According to r2SCAN+rVV10, the 121Sb Mössbauer spectrum of Sr2Au2Sb (Immm) has an isomer shift against InSb (Sb) of -0.03 mm/s, a quadrupole coupling (Sb) of 8.79 mm/s, a field gradient Vzz (Sb) of -20.0 ×10²¹ V/m² and a field gradient's asymmetry (Sb) of 0.16. According to r2SCAN+rVV10, the 121Sb Mössbauer effect in FrSnSbTe3 (P21/m, No. 11) has an isomer shift against InSb (Sb) of -7.02 mm/s, a quadrupole coupling (Sb) of 0.98 mm/s, a field gradient Vzz (Sb) of -2.23 ×10²¹ V/m² and a field gradient's asymmetry (Sb) of 0.65. According to r2SCAN+rVV10, the 121Sb Mössbauer effect in Y3SbP (Pnma, No. 62) has an isomer shift against InSb (Sb) of 1.82 mm/s, a quadrupole coupling (Sb) of 4.06 mm/s, a field gradient Vzz (Sb) of -9.25 ×10²¹ V/m² and a field gradient's asymmetry (Sb) of 0.50. According to r2SCAN+rVV10, the 121Sb Mössbauer effect in CsAg2SbCl6 (R3, No. 146) has an isomer shift against InSb (Sb) of -9.77 mm/s, a quadrupole coupling (Sb) of 2.54 mm/s, a field gradient Vzz (Sb) of -5.80 ×10²¹ V/m² and a field gradient's asymmetry (Sb) of 0.00. According to r2SCAN, the 121Sb Mössbauer effect in Y2Pd6Sb3 (P-62m, No. 189) has an isomer shift against InSb (Sb) of 2.11 mm/s and a quadrupole coupling (Sb) of 0.27 mm/s. According to r2SCAN+rVV10, the 121Sb Mössbauer effect in La6SbTe3S2 (C2/m, No. 12) has an isomer shift against InSb (Sb) of 1.14 mm/s, a quadrupole coupling (Sb) of -0.38 mm/s, a field gradient Vzz (Sb) of 0.86 ×10²¹ V/m² and a field gradient's asymmetry (Sb) of 0.64. According to r2SCAN, the 121Sb Mössbauer effect in Ra2AcSbO6 (R-3, No. 148) has an isomer shift against InSb (Sb) of 7.89 mm/s, a quadrupole coupling (Sb) of -0.02 mm/s, a field gradient Vzz (Sb) of 0.046 ×10²¹ V/m² and a field gradient's asymmetry (Sb) of 0.00. According to r2SCAN, the 121Sb Mössbauer spectrum of Sc3Zr3FeSb2 (P-62m) has an isomer shift against InSb (Sb) of 1.84 mm/s, a quadrupole coupling (Sb) of -0.54 mm/s, a field gradient Vzz (Sb) of 1.23 ×10²¹ V/m² and a field gradient's asymmetry (Sb) of 0.00.